Simulation summary

When FeWV4 in Cmmm is calculated with AM05, the calculated band gap is 0.00 eV.